Calculated properties

At the LDA level, HgInGaSe4 [No. 5] (remark: doubtful: it includes the strain energy of another functional's geometry) shows an energy of mixing from HgIn2Se4 and HgGa2Se4 in the I-4 structure of -4.373 meV/atom.